Computed values

amorphous In-Ga oxide (In:Ga = 2:1), In atom (with a share of the trapped electrons; neighbours O at 2.09, 2.13, 2.24 and 2.31 Å; nearest metal Ga at 2.95 Å; 2.21 Å from the defect) at an O vacancy holding one H (charge -1; as H on metal; the missing O was bonded to 4 In; nearest metals In at 2.1 Å, In at 2.2 Å, In at 2.3 Å, In at 2.4 Å and Ga at 2.7 Å)
functional: HSE06 ΔSCF on r2SCAN geometries
remark: not checked against measurements; a learned potential made the glass; it may ionize in a larger cell; metals trap two of the electrons, and in HSE06 such forms are almost never as stable as charge +1; without the cell's charged background, about 0.2 eV higher per unit of positive charge
In 3d XPS binding energy shift vs. the mean over In atoms in the defect-free film: -0.82 eV

amorphous In-Zn-O with In:Zn = 2:1, In atom (with a share of the trapped electrons; neighbours O at 2.09, 2.16, 2.25 and 2.28 Å; nearest metal In at 2.84 Å; 1.96 Å from the defect) at an O vacancy (charge 0; the missing O was bonded to 4 In; nearest metals In at 1.4 Å, In at 2.0 Å, In at 2.4 Å, In at 2.8 Å and Zn at 3.7 Å)
functional: HSE06 ΔSCF on r2SCAN geometries
remark: not checked against measurements; a learned potential made the glass
In 3d XPS binding energy shift vs. the mean over In atoms in the defect-free film: -0.14 eV

a-InGaZnO (In:Ga:Zn = 4:1:1), In atom (with a share of the trapped electrons; neighbours O at 2.10, 2.13 and 2.14 Å; nearest metal In at 2.74 Å; 3.69 Å from the defect) at interstitial H (charge -1; as a hydroxyl; nearest metals Zn at 2.5 Å, In at 2.5 Å, In at 2.7 Å, In at 2.8 Å and In at 3.0 Å)
functional: HSE06 ΔSCF on r2SCAN geometries
remark: not checked against measurements; a learned potential made the glass; metals trap two of the electrons, and in HSE06 such forms are almost never as stable as charge +1; includes a lasting rearrangement of the glass; without the cell's charged background, about 0.2 eV higher per unit of positive charge
In 3d XPS binding energy shift vs. the mean over In atoms in the defect-free film: -0.03 eV